Computed values

amorphous In-Ga-Zn-O (In:Ga:Zn = 5:1:3), In atom (bonded to 5 O at 1.99 to 2.30 Å), defect-free quenched configuration #3 by r²SCAN with semicore states (remark: such values missed their lab check, which had only other elements; a learned potential made the glass) -> ¹¹⁵In C_Q 161 MHz
MoSi2 [I4/mmm], unsupported Ø 0.8 nm nanowire with [100] axial orientation, made, 12 atoms/cell, cell formula Mo4Si8, 300 K, I ∥ wire axis by DFT (r2SCAN) (remark: not checked against measurements; another spin state competes) -> ballistic-limit conductance (chemical potential shift Δμ = -0.2 eV) 4.37 G₀, ballistic-limit conductance (chemical potential shift Δμ = -0.1 eV) 3.34 G₀, ballistic-limit conductance (chemical potential shift Δμ = +0.1 eV) 3.49 G₀, ballistic-limit conductance (chemical potential shift Δμ = +0.2 eV) 3.84 G₀
fragmentation of surface-bound MoO(NH3) into surface-bound MoO and NH3 on the (001) face of beta-Mo2N terminated by molybdenum and nitrogen by RPBE//rev-vdW-DF2 (remark: this method puts whole depositions too far uphill; the program warned about an electronic state) -> reaction energy with each species adsorbed separately 0.29 eV
ordered Ge0.25Si0.75 [P-4m2], Sb substituting for Si (SbSi), ordered alloy, Wyckoff 2g, site coordination 2 Si + 2 Ge, d_avg = 2.38 Å, all Δμ = 0 vs. the pure elements by r²SCAN with HSE06 band edges (remark: not checked against measurements) -> energy of defect formation with the Fermi level at the gap centre 0.61 eV, favored charge state for the Fermi level at the gap center 1 e
a shorted capacitor of wurtzite AlN (0001) between Au(111) electrodes, 8 cation planes thick, fcc Au strained to fit the film, abrupt single-domain model by r²SCAN+rVV10 (remark: the same calculation in HSE06 missed its lab check; the electrode is strained by up to 6.6%) -> n-type SBH (polarization away from the interface) 4.10 eV, electron Schottky barrier height with polarization pointing toward the interface 2.99 eV, hole barrier height for polarization directed away from the interface 0.80 eV, hole SBH at the interface on the head side of the polarization vector 1.90 eV
HfP2 [Pnma], r2SCAN-optimized geometry with lattice parameters b < a < c by LAK -> average carrier speed at the Fermi level 5.05 ×10⁵ m/s
gaseous InBr2(thf), name: dibromo(tetrahydrofuran)indium by ωB97M-V//ωB97X-D3(BJ) (remark: not checked against measurements) -> adiabatic ionization energy 6.58 eV
Al-terminated L12 Al3Sc(100) roughened by 0.5 monolayer of its own atoms on random lattice sites, mean of 2 samples, 134 Å² surface cell by r²SCAN + Boltzmann transport (remark: this method missed its lab check on pure metals) -> 1 - p (0 for a specular surface) 0.744, excess resistivity × film thickness per surface, thick-film limit 19.94 μΩ cm nm